Calculated properties

Task: estimate the r2SCAN + harmonic transition-state theory result for P(i) diffusion in tetragonal Ru2Al3 [I4/mmm, tetragonal] (along the fastest diffusion direction, in the (001) plane) (remark: not checked against measurements; most of the impurity would be trapped at vacancies, so a measured diffusivity would be lower).
Answer: log10 of the diffusion coefficient in m²/s at 100 °C -23.1, log10 of the diffusion coefficient in m²/s at 400 °C -15.6, log10 of the diffusion coefficient in m²/s at 800 °C -12.1, diffusion E_a (local Arrhenius slope, 400 °C) 1.24 eV and log₁₀[D₀/(m² s⁻¹)] at 400 °C -6.3

Task: estimate the HSE06 result for a N(O)-B(Si) pair in sinoite (Si2N2O) (charge 0, spin 1, about C1 symmetry, nucleus: N with 1 B at 1.56 Å and 2 Si at 1.73 Å, 2.45 Å from the atom with the most spin).
Answer: p-projected spin magnetization within the atom's PAW sphere 0.083 electrons

Task: estimate the r2SCAN result for an O atom (bonded to 2 Ga and 2 Zn; 3.65 Å from the defect) at interstitial H (charge +1; as a hydroxyl; nearest metals Ga at 2.4 Å, Ga at 2.5 Å, Zn at 2.5 Å, Ga at 2.6 Å and Ga at 3.4 Å) in amorphous ternary oxide containing gallium and zinc in a mole ratio of 2 to 1 (remark: such values missed their lab check; a learned potential made the glass; includes a lasting rearrangement of the glass).
Answer: nuclear quadrupole coupling constant C_Q of ¹⁷O 2.66 MHz and electric-field-gradient (EFG) asymmetry η 0.22

Task: estimate the collision-limit rate theory on r2SCAN-D4//ωB97X-D3(BJ) result for the gas-phase proton-transfer reaction Sn(NH2)3Cl + NH3 → Sn(NH2)4 + HCl (remark: the same calculation in ωB97M-V missed its lab check on rates; no saddle was found, and the real rate may be far lower).
Answer: log10 of an upper limit on the rate constant (cm³ molecule⁻¹ s⁻¹) at 100 °C in the high-pressure limit -23.8, log10 of an upper limit on the rate constant (cm³ molecule⁻¹ s⁻¹) at 200 °C in the high-pressure limit -20.8, log10 of an upper limit on the rate constant (cm³ molecule⁻¹ s⁻¹) at 300 °C in the high-pressure limit -18.8 and log10 of an upper limit on the rate constant (cm³ molecule⁻¹ s⁻¹) at 400 °C in the high-pressure limit -17.3

Task: estimate the HSE06 result for Os(Ge) in argutite (GeO2) (charge +1, spin 3/2, about D2h symmetry, nucleus: Ge with 6 O at 1.87 to 1.95 Å, 3.48 Å from the atom with the most spin, mean of 4 alike) (remark: the ground state is unsure).
Answer: e²qQ/h of ⁷³Ge 19.5 MHz, EFG asymmetry (V_xx − V_yy)/V_zz 0.88, spin density integrated over the atom's Voronoi cell 0.003 electrons, s-orbital spin population in the atom's PAW sphere 0.001 electrons, p-projected spin magnetization within the atom's PAW sphere 0.002 electrons and atomic d spin population ρ_d (PAW sphere) 0.001 electrons

Task: estimate the HSE06-D3(BJ)//r2SCAN+rVV10 result for the reaction O-AlH2(NMe3)* + H2O → O-AlH(OH)(NMe3)* + H2 (co-reactant's ligand exchange; following O-H* + AlH3(NMe3) → O-AlH2(NMe3)* + H2; the grafted Al is bonded to one O and one OH of the surface) on hydroxylated α-Al2O3(0001) slab carrying 15.3 bridging OH groups per square nanometre (calculated in a cell of 1.37 square nanometers) (remark: not checked against measurements).
Answer: reactant E_ad (negative for exothermic adsorption) -0.65 eV, energy of the separated products relative to the separated reactants -1.07 eV, overall reaction energy at the most favourable site found (isolated reactants → isolated products) -1.20 eV, reaction energy from isolated reactants to adsorbed products (before desorption) -1.19 eV and volatile by-product desorption energy 0.13 eV

Task: estimate the HSE06 result for Ag(Hf) in m-HfO2 (charge -2, spin 1/2, about C1 symmetry, nucleus: Ag with 4 O at 2.06 to 2.23 Å, part of the defect and with the most spin) (remark: transition-metal guests' couplings missed their lab check; the orbital term is left out, and may be large).
Answer: isotropic component of the silver-107 hyperfine tensor 120 MHz and (A_∥ − A_iso)/2 for ¹⁰⁷Ag 35.7 MHz

Q: What does r2SCAN ΔSCF on r2SCAN+rVV10 geometries give for a surface O atom (bonded to Ga and In, and to Hf of the adsorbate; 0.4 Å below the adsorbate-free surface's top heavy atom) beside the adsorbed product of the step O-H* + O-Hf(NEtMe)3* → (O)2Hf(NEtMe)2* + HNEtMe (earlier: Hf(NEtMe)4 binds at O-H and loses NEtMe as HNEtMe) on amorphous InGaZnO4 surface at a coverage of 6.9 OH per nm² (surface coverage 0.86 nm⁻²) (remark: its lab check passed, but had no case like this; one small patch, and a learned potential made the glass; the surface is metastable, as it has a lower form; the product may have lower forms)?
A: The binding energy E_b of the oxygen 1s level with respect to the vacuum level of the surface without adsorbates (calibrated to one measured line) is 535.17 eV, the O 1s core-level shift with respect to the substrate line is 0.63 eV, the O 1s XPS shift due to initial-state effects, measured from the substrate's own peak is 0.37 eV and the final-state contribution to the O 1s core-level shift relative to the substrate peak is 0.26 eV.

Q: What does HSE06 give for P on C's site next to Ti on Si's site in 4H-SiC [P63mc] (in its lowest form at each charge) (remark: not checked against measurements)?
A: The change in defect formation energy at -1.5% volumetric strain under hydrostatic deformation, charge state 0 is 366 meV, the change in defect formation energy at +1.5% volumetric strain under hydrostatic deformation, charge state 0 is -358 meV, the formation enthalpy change of the defect in charge state 0 with -2% equibiaxial strain in the (001) plane is 1144 meV, the formation enthalpy change of the defect in charge state 0 with +2% equibiaxial strain in the (001) plane is -1101 meV, the ΔE_form (-1% strain, uniaxial stress ∥ [100], q = 0, most stable orientation) is 206 meV and the ΔE_form (+1% strain, uniaxial stress ∥ [100], q = 0, most stable orientation) is -237 meV.

Q: What does PBE0-D3(BJ)//ωB97X-D3(BJ) give for the gas-phase ligand exchange TiCpCl3 + Al(CH3)3 → Ti(CH3)Cl3 + Al(CH3)2Cp (remark: not checked against measurements)?
A: The enthalpy change from reactants to products at 298 K is 97.0 kJ mol⁻¹.

Task: estimate the rev-vdW-DF2 result for the dissociation of adsorbed SiHCl3 into adsorbed SiHCl2 and adsorbed Cl on the Si-terminated (111) surface of CoSi2 precovered with 9.0 Cl per nm² (1.12 nm² of surface per periodic cell) (remark: this method missed its lab check on clean surfaces' barriers; the barrier may be too high, as the path starts above the reactants' lowest state; the saddle has no imaginary mode on a rigid slab; may include a further rebuilding of the surface; the saddle is mainly another motion than the bond's breaking).
Answer: saddle-point energy with respect to the gaseous reactant 3.27 eV and coverage-induced shift of the transition-state energy from its clean-surface value, both relative to the gas phase 2.64 eV

Q: What does HSE06 give for thulium-doped HfO2, monoclinic P21/c polymorph, 6.25% cation-site substitution, 1.56% of O sites vacant as compensation (fully relaxed, single Hf30Tm2O63 SQS) (remark: not checked against measurements)?
A: The shortest lattice parameter of the pseudocubic cell is 5.145 Å, the intermediate-length cell edge in the pseudocubic setting is 5.190 Å and the longest pseudocubic lattice constant is 5.313 Å.

Q: What does r2SCAN give for Rh(Ru) in cubic RuAl [Pm-3m, cubic] (remark: not checked against measurements)?
A: The defect formation energy of dissolved Rh, chemical potentials fixed by bulk Rh and bulk Ru is -1.08 eV.

Task: estimate the r2SCAN result for bulk BAs (F-43m) in which Mg substitutes for 3.12% of the B (N_Mg = 1.1×10²¹ cm⁻³) (periodically repeated neutral dopants, lattice constants fixed at the undoped r2SCAN values, no SOC) (remark: the same calculation in HSE06 missed its lab check; the mass is rough, as the band is strongly mixed).
Answer: optical m* for p-type carriers 0.400 mₑ and bare plasma frequency ω_p 1.98 eV

Task: estimate the r2SCAN result for a free-standing 2.28 nm thick (112) film of Al3Ti [I4/mmm] (D022 structure, 10 atomic layers) (remark: not checked against measurements; magnetic here, unlike the bulk, perhaps spuriously).
Answer: per-atom excess energy E_exc vs. bulk (0 K) 0.139 eV per atom and effective surface energy γ_eff at 0 K (excess energy per nominal area) 1.62 J/m2

Task: estimate the HSE06 result for interstitial Ga near the interface of amorphous Al2O3 on amorphous InGaZn4O7 (0.2 Å into the amorphous Al2O3 from interface 1, bonded to 4 O at charge +3, bonded to 3 O + 2 Zn at charge +1) (remark: one site in one model; one charge is only metastable; includes a wider rearrangement of the stack; the defect moves or rebonds away from this site; not converged with the cell's size; its depth differs with its charge; this method missed its lab check).
Answer: (+3/+2) charge transition level above the VBM of amorphous InGaZn4O7 2.99 eV, trap level (+3/+2) below E_C of a-InGaZn4O7 -0.51 eV, (+3/+2) charge transition level above the VBM of amorphous Al2O3 2.85 eV, trap level (+3/+2) below E_C of a-Al2O3 2.59 eV, (+3/+1) charge transition level above the VBM of amorphous InGaZn4O7 2.49 eV and trap level (+3/+1) below E_C of a-InGaZn4O7 -0.02 eV